* SiF2N(CH3)2(ads) → N(CH3)2(ads) + SiF2(ads) on C54-phase TiSi2(111) with Si termination: r²SCAN+rVV10//rev-vdW-DF2 (remark: not checked against measurements) ΔE_rxn (species adsorbed separately) 0.58 eV
* surface reaction MoO2(NH)Cl2(ads) + H(ads) → MoO2(NH)Cl(ads) + HCl(ads) on Mo/N-terminated β-Mo2N(001): optB88-vdW//rev-vdW-DF2 (remark: this method puts whole depositions too far uphill; the program warned about an electronic state) ΔE_rxn (species adsorbed separately) 0.79 eV
* reaction HCOOH* + F* → HCOO* + HF* on Mo(110) precovered with 10.7 F per nm², in-plane cell area 1.12 nm²: r²SCAN+rVV10//rev-vdW-DF2 (remark: not checked against measurements; the layer rearranges into a higher form than its reference, and a lower one may exist; an adsorbed state may be short-lived; the layer has a lower arrangement that the search missed) ΔE_rxn (species adsorbed separately) 0.13 eV
* amorphous Si3N4 with 4.3 NH2 and 4.3 NH per nm², reaction N-H* + Ru(EtCp)2 → N-Ru(EtCp)* + EtCpH (Ru(EtCp)2 = bis(ethylcyclopentadienyl)ruthenium) at a full inhibitor layer of methanesulfonic acid (bound by MeSO3H + NH2* → CH3SO3* + NH3; 3.4 per nm²), less one molecule per cell,, 1.16 nm² cell: ωB97M-V//r²SCAN+rVV10 (remark: not checked against measurements; its edge-sharing tetrahedra may be unusually reactive; one patch of a glass that a learned potential made; the separated products may be too high; the slab has a lower form) energy of the separated products relative to the separated reactants 2.38 eV
* cyclo[C(CH2CH3)(O)CHCHCHCH]_ad → CH3CH2C(O)CHCHCHCH_ad on the (111) surface of Ir: RPBE//rev-vdW-DF2 (remark: not checked against measurements) ΔE_rxn (species adsorbed separately) -0.16 eV
* Al(N(CH3)2)2* + ScI3* → Al(N(CH3)2)2I* + ScI2* on the Al/Sc-terminated Al3Sc(111) surface: rev-vdW-DF2 (remark: this method puts whole depositions too far uphill) ΔE_rxn (species adsorbed separately) 0.80 eV
* a-SiO2 (4.1 OH/nm²), reaction Ru(C6H6)(chd) → Ru(C6H6)* + chd (Ru(C6H6)(chd) = (benzene)(1,3-cyclohexadiene)ruthenium) at a full inhibitor layer of bis(dimethylamino)dimethylsilane (bound by SiMe2(NMe2)2 + H* → SiC4H12N* + C2H7N; 2.1 per nm²), A = 1.45 nm² per cell: HSE06-D3(BJ)//r²SCAN+rVV10 (remark: not checked against measurements; includes a rearrangement of the surface; one patch of a glass that a learned potential made; the slab has a lower form) energy of the separated products relative to the separated reactants 3.61 eV
* disordered RuO2 layer on Ru(0001), with 3.8 OH per nm² (a model of ruthenium's native oxide), reaction [C4H9S]* + Ru(tmm)(CO)3 → [C4H9S]Ru(tmm)(CO)2* + CO (Ru(tmm)(CO)3 = tricarbonyl(trimethylenemethane)ruthenium) at a full inhibitor layer of butanethiol (bound by BuSH + OH* → C4H9S* + H2O; 3.8 per nm²), less one molecule per cell,, 1.57 nm² cell: rev-vdW-DF2//r²SCAN+rVV10 (remark: not checked against measurements; its electronic state is in doubt; one patch of a glass that a learned potential made; the reference layer relaxed to a lower form) reaction energy from the separated reactants to the adsorbed products 0.84 eV, energy of the separated products relative to the separated reactants 1.07 eV